Simulation summary

| crystal | space group | functional | remark | total magnetic moment per atom [μB per atom] |
|---|---|---|---|---|
| Ga2BeLa2O7 | P-421m, No. 113 | HSE06 | - | 0.00 |
| rock salt chromium monocarbide | - | PBEsol | - | 0.00 |
| Cd3Ba4Li2P6 | Cmcm, No. 63 | r2SCAN | - | 0.00 |
| Ir4Pr3Si4 | Immm, No. 71 | r2SCAN | 4f moments left out | 0.00 |
| Ir3FeCs12F28 | Immm, No. 71 | r2SCAN | the magnetic order is undecided | 0.02 |
| InScS3 | P3m1, No. 156 | optB86b-vdW | - | 0.00 |
| HfF4 | C2/c | r2SCAN | - | 0.00 |
| GaZnPS | P3m1, No. 156 | r2SCAN | - | 0.00 |
| Sn3Sr14As12 | R3, No. 146 | r2SCAN+rVV10 | - | 0.00 |
| VSnO4 | Cmmm, No. 65 | r2SCAN+U | - | 0.17 |
| CoAsP | P21/c, No. 14 | r2SCAN | - | 0.00 |
| Nb2TaC2 | Immm, No. 71 | r2SCAN | - | 0.00 |
| olivine magnesium orthogermanate | - | HSE06 | - | 0.00 |
| Ca2Fe2N3 | C2/m | r2SCAN | - | 0.00 |
| In32Sc15BiO72 | P3, No. 143 | r2SCAN | - | 0.00 |
| Nb31RhN32 | Pm-3m, No. 221 | r2SCAN | - | 0.00 |